Crystal  Symmetry  Case  Theory  Remark  Result  observed
RhPtCu2  P4/mmm  neutral Cu vacancy, 32-atom cell  HSE12s  -  density of states within about 0.4 eV of the Fermi level 0.841 states/eV per atom  -
thortveitite-type yttrium disilicate  -  La on the Y site (La_Y), 1/6 substitution  HSE06  -  calculated widest gap near the Fermi level 6.578 eV; calculated gap between filled and empty levels 6.578 eV  -
Rb2ZnP2Se6  P-1  Sb substituting for Se (site 5 of 6), 1 in 24  SCAN+rVV10  -  calculated gap between filled and empty levels 0.812 eV  -
4H(b)-tantalum diselenide  -  -  r2SCAN+D3(BJ)  -  lattice constant a 3.470 Å; lattice constant c 25.17 Å  a = 3.46, c = 25.18 Å (4H(b))
SrMg2Sn2  P4/nmm  neutral Sr interstitial, 30-atom cell, from the pure elements  HSE06  doubtful: it includes the strain energy of another functional's geometry  defect formation energy 1.94 eV  -
orthorhombic NiCo6Ti5  Immm, No. 71  -  PBEsol  without LO-TO splitting  top optical phonon 328 cm⁻¹  -
Ba5V5O14  P-3m1  As substituting for O (2-fold site), 1 in 14  HSE06  -  net spin moment of the cell 6 μB; largest spin moment on one atom 2.319 μB  -
Mg2HgS3  Fdd2  (010) surface, 12.1 Å film  HSE06  -  surface energy 0.42 J/m²  -
orthorhombic Ni5GeAs2 (001) surface  Immm, No. 71  5.6-Å-thick slab  r2SCAN+rVV10  -  work function 5.18 eV  -
IrRh2In4  -  (10-11) film, about 8 Å thick (on the ordered crystal's own axes)  PBEsol  -  density of states within about 0.2 eV of the Fermi level 0.645 states/eV per atom  -
Bi2Sb2S3  R-3m  Pb substituting for Sb, 1 in 8  r2SCAN+D3(BJ)  -  calculated gap between filled and empty levels 0.000 eV  -
Au2SnBi  Pmmn  (001) surface, 7.8 Å film  HISS  doubtful: it includes the strain energy of another functional's geometry  surface energy 0.37 J/m²  -
rhombohedral ScLaP2 (11-20) surface  R-3m, No. 166  11.9-Å-thick slab  PET-MAD-S 1.6 (machine-learned potential)  -  surface energy 1.33 J/m²  -
Ti2HfTe6  -  neutral Ti monovacancy (V_Ti) in a sheet, 36 atoms per supercell  PBEsol  -  calculated gap between filled and empty levels 0.000 eV  -
monoclinic Zn4Cd2MgS7  Cm, No. 8  -  r2SCAN  -  calculated widest gap near the Fermi level 2.342 eV; calculated gap between filled and empty levels 2.342 eV  -
rhombohedral ordered Mg0.2Hg0.4Zn0.4Te (11-20) surface  R3m, No. 160  4.5-Å-thick slab  HSE06  -  surface energy 0.16 J/m²  -